First-principles data

formula; case; functional; remark; result
H/MoSi₂(10-11) (atomic adlayer, Si-terminated hexagonal-phase substrate); slab cell with a surface area of 1.07 nm²; optB88-vdW//rev-vdW-DF2; not checked against measurements; "integral formation energy per adsorbate at 16.9 nm⁻², referred to gaseous H₂ -0.19 eV; integral formation energy per adsorbate at 20.6 nm⁻², referred to gaseous H₂ -0.09 eV"
adlayer of atomic Cl on Si-terminated MnP-type RhSi(011) (axes b < a < c); slab cell with a surface area of 1.58 nm²; r2SCAN+rVV10//rev-vdW-DF2; "not checked against measurements; the surface itself rearranges; at best metastable in rev-vdW-DF2; may be far too high, as forms that rebuild the surface were set aside"; "integral formation energy per adsorbate at 10.7 nm⁻², referred to gaseous Cl₂ -1.80 eV; integral formation energy per adsorbate at 11.4 nm⁻², referred to gaseous Cl₂ -1.59 eV"
surface-bound SiH on the Ni-terminated (100) plane of delta-phase Ni₂Si (unit-cell axes b < a < c); slab cell with a surface area of 1.05 nm²; rev-vdW-DF2; "not checked against measurements; the surface itself rearranges; at best metastable in rev-vdW-DF2"; average formation energy per adsorbate at a coverage of 17.2 nm⁻², relative to gas-phase SiH₄ and H₂ -0.15 eV
adlayer of Cp on Sc/Si-terminated ScSi(010) (axes c < a < b); slab cell with a surface area of 1.6 nm²; rev-vdW-DF2; "not checked against measurements; a forced packing, past saturation; lies above a mixture of thinner and denser layers in rev-vdW-DF2"; average formation energy per adsorbate at a coverage of 5.0 nm⁻², relative to gas-phase CH₄ and H₂ 5.03 eV
molybdenum (111) surface with adsorbed CH₃C; slab cell with a surface area of 1.2 nm²; r2SCAN+rVV10//rev-vdW-DF2; a forced packing, past saturation; average formation energy per adsorbate at a coverage of 11.6 nm⁻², relative to gas-phase CH₄ and H₂ 2.21 eV
OH adlayer on the Si-terminated NbSi₂(10-12) surface; slab cell with a surface area of 1.53 nm²; optB88-vdW//rev-vdW-DF2; "not checked against measurements; the surface itself rearranges"; "average formation energy per adsorbate at a coverage of 7.8 nm⁻², relative to gas-phase H₂O and H₂ -1.17 eV; average formation energy per adsorbate at a coverage of 9.8 nm⁻², relative to gas-phase H₂O and H₂ -1.18 eV; average formation energy per adsorbate at a coverage of 11.7 nm⁻², relative to gas-phase H₂O and H₂ -1.15 eV; average formation energy per adsorbate at a coverage of 13.7 nm⁻², relative to gas-phase H₂O and H₂ -1.14 eV"
Al adatom overlayer on Rh(211); slab cell with a surface area of 1.07 nm²; r2SCAN+rVV10//rev-vdW-DF2; "not checked against measurements; the slab's lower magnetic state isn't used"; integral formation energy per adsorbate at 16.9 nm⁻², Al(s) reference -1.24 eV
C adlayer on the Al-terminated θ-CuAl₂(001) surface; slab cell with a surface area of 1.46 nm²; RPBE//rev-vdW-DF2; "not checked against measurements; lies above a mixture of thinner and denser layers in rev-vdW-DF2"; average formation energy per adsorbate at a coverage of 2.7 nm⁻², relative to gas-phase CH₄ and H₂ 2.38 eV
an adlayer of atomic C on Si/Ti-terminated C54-TiSi2(131) (axes a < b < c); 1.11 nm² cell; rev-vdW-DF2; "not checked against measurements; the surface itself rearranges; lies above a mixture of thinner and denser layers in rev-vdW-DF2"; average formation energy per adsorbate at a coverage of 3.6 nm⁻², relative to gas-phase CH₄ and H₂ 1.90 eV
an adlayer of CHC on Si-terminated Mo5Si3(110); 1.01 nm² cell; rev-vdW-DF2; "not checked against measurements; the surface itself rearranges; at best metastable in rev-vdW-DF2; a forced packing, past saturation"; average formation energy per adsorbate at a coverage of 12.9 nm⁻², relative to gas-phase CH₄ and H₂ 4.09 eV
adlayer of MeCp on Si-terminated PtSi(011) (axes b < a < c); slab cell with a surface area of 1.58 nm²; r2SCAN+rVV10//rev-vdW-DF2; not checked against measurements; "average formation energy per adsorbate at a coverage of 0.6 nm⁻², relative to gas-phase CH₄ and H₂ 5.64 eV; average formation energy per adsorbate at a coverage of 1.3 nm⁻², relative to gas-phase CH₄ and H₂ 5.64 eV; average formation energy per adsorbate at a coverage of 1.9 nm⁻², relative to gas-phase CH₄ and H₂ 5.67 eV; average formation energy per adsorbate at a coverage of 2.5 nm⁻², relative to gas-phase CH₄ and H₂ 5.70 eV; average formation energy per adsorbate at a coverage of 3.2 nm⁻², relative to gas-phase CH₄ and H₂ 5.94 eV; average formation energy per adsorbate at a coverage of 5.1 nm⁻², relative to gas-phase CH₄ and H₂ 6.33 eV"
acetylacetonate (acac) adlayer on Ru(10-15); 1.35 nm² cell, acac: acetylacetonate; r2SCAN+rVV10//rev-vdW-DF2; "not checked against measurements; a forced packing, past saturation"; adlayer formation energy per adsorbate at 5.2 nm⁻², from CH₄(g), H₂O(g) and H₂(g) 5.11 eV
CN* adlayer on ε-TaN(10-11) (N termination); slab cell with a surface area of 1.12 nm²; rev-vdW-DF2; not checked against measurements; adlayer formation energy per adsorbate at 10.7 nm⁻², from CH₄(g), NH₃(g) and H₂(g) 2.34 eV
CN adlayer on the Al-terminated Al₃Ta(110) surface; slab cell with a surface area of 1.4 nm²; r2SCAN+rVV10//rev-vdW-DF2; "not checked against measurements; the surface itself rearranges; at best metastable in rev-vdW-DF2; lies above a mixture of thinner and denser layers in rev-vdW-DF2; may be far too high, as forms that rebuild the surface were set aside"; adlayer formation energy per adsorbate at 8.6 nm⁻², from CH₄(g), NH₃(g) and H₂(g) 2.88 eV
an adlayer of atomic P on Pt(111); 1.29 nm² cell; optB88-vdW//rev-vdW-DF2; the surface itself rearranges; "average formation energy per adsorbate at a coverage of 9.3 nm⁻², relative to gas-phase PH₃ and H₂ -1.28 eV; average formation energy per adsorbate at a coverage of 11.7 nm⁻², relative to gas-phase PH₃ and H₂ -1.04 eV"
nickel (111) surface with adsorbed SiCl; slab cell with a surface area of 0.85 nm²; r2SCAN+rVV10//rev-vdW-DF2; not checked against measurements; "adlayer formation energy per adsorbate at 9.4 nm⁻², from SiH₄(g), HCl(g) and H₂(g) -2.09 eV; adlayer formation energy per adsorbate at 10.6 nm⁻², from SiH₄(g), HCl(g) and H₂(g) -1.90 eV"
N adatom overlayer on Ir(211); slab cell with a surface area of 1.09 nm²; r2SCAN+rVV10//rev-vdW-DF2; "the surface itself rearranges; at best metastable in rev-vdW-DF2"; integral formation energy per adsorbate at 19.2 nm⁻², referred to gaseous N₂ 0.89 eV
adlayer of atomic H on Al-terminated γ-TiAl(110); slab cell with a surface area of 1.37 nm²; r2SCAN+rVV10//rev-vdW-DF2; "not checked against measurements; the slab's lower magnetic state isn't used"; "integral formation energy per adsorbate at 13.1 nm⁻², referred to gaseous H₂ -0.37 eV; integral formation energy per adsorbate at 17.5 nm⁻², referred to gaseous H₂ -0.31 eV; integral formation energy per adsorbate at 21.9 nm⁻², referred to gaseous H₂ -0.25 eV; integral formation energy per adsorbate at 23.4 nm⁻², referred to gaseous H₂ -0.24 eV"
adlayer of acac on Ru/Si-terminated CsCl-type RuSi(110); 1.7 nm² cell, acac: acetylacetonate; r2SCAN+rVV10//rev-vdW-DF2; not checked against measurements; adlayer formation energy per adsorbate at 4.1 nm⁻², from CH₄(g), H₂O(g) and H₂(g) 5.71 eV
CH₂CHCH₂* adlayer on Ni–Si-terminated NiSi(010) (cell axes b < a < c); slab cell with a surface area of 1.16 nm²; optB88-vdW//rev-vdW-DF2; not checked against measurements; "average formation energy per adsorbate at a coverage of 0.9 nm⁻², relative to gas-phase CH₄ and H₂ 1.62 eV; average formation energy per adsorbate at a coverage of 2.6 nm⁻², relative to gas-phase CH₄ and H₂ 1.71 eV; average formation energy per adsorbate at a coverage of 3.5 nm⁻², relative to gas-phase CH₄ and H₂ 1.88 eV; average formation energy per adsorbate at a coverage of 4.3 nm⁻², relative to gas-phase CH₄ and H₂ 2.04 eV; average formation energy per adsorbate at a coverage of 5.2 nm⁻², relative to gas-phase CH₄ and H₂ 2.32 eV; average formation energy per adsorbate at a coverage of 6.9 nm⁻², relative to gas-phase CH₄ and H₂ 2.85 eV"
Cp overlayer on the mixed Al/Sc-terminated (111) face of Al₃Sc; slab cell with a surface area of 1.16 nm²; RPBE//rev-vdW-DF2; not checked against measurements; "average formation energy per adsorbate at a coverage of 0.9 nm⁻², relative to gas-phase CH₄ and H₂ 5.83 eV; average formation energy per adsorbate at a coverage of 1.7 nm⁻², relative to gas-phase CH₄ and H₂ 5.96 eV; average formation energy per adsorbate at a coverage of 2.6 nm⁻², relative to gas-phase CH₄ and H₂ 6.10 eV"
adlayer of dmap on Al/Ni-terminated NiAl(110); 1.64 nm² cell, dmap: 1-dimethylamino-2-propoxide; rev-vdW-DF2; not checked against measurements; "average formation energy per adsorbate at a coverage of 0.6 nm⁻², relative to gas-phase CH₄, H₂O, NH₃ and H₂ 2.90 eV; average formation energy per adsorbate at a coverage of 1.2 nm⁻², relative to gas-phase CH₄, H₂O, NH₃ and H₂ 3.07 eV; average formation energy per adsorbate at a coverage of 1.8 nm⁻², relative to gas-phase CH₄, H₂O, NH₃ and H₂ 3.12 eV; average formation energy per adsorbate at a coverage of 2.4 nm⁻², relative to gas-phase CH₄, H₂O, NH₃ and H₂ 3.33 eV; average formation energy per adsorbate at a coverage of 3.0 nm⁻², relative to gas-phase CH₄, H₂O, NH₃ and H₂ 3.49 eV; average formation energy per adsorbate at a coverage of 4.3 nm⁻², relative to gas-phase CH₄, H₂O, NH₃ and H₂ 3.76 eV"
surface-bound Al(CH₃) on the mixed Al/Ir-terminated (110) plane of IrAl; slab cell with a surface area of 1.02 nm²; optB88-vdW//rev-vdW-DF2; not checked against measurements; "mean formation energy per adsorbate at 8.8 per nm², against Al(s), CH₄(g) and H₂(g) -0.70 eV; mean formation energy per adsorbate at 9.8 per nm², against Al(s), CH₄(g) and H₂(g) -0.45 eV"
layer of Hf adatoms on the Hf/N-terminated (100) surface of HfN; slab cell with a surface area of 1.03 nm²; rev-vdW-DF2; "not checked against measurements; the program warned about an electronic state"; "integral formation energy per adsorbate at 1.0 nm⁻², Hf(s) reference 2.29 eV; integral formation energy per adsorbate at 9.7 nm⁻², Hf(s) reference 0.05 eV; integral formation energy per adsorbate at 12.7 nm⁻², Hf(s) reference 0.25 eV"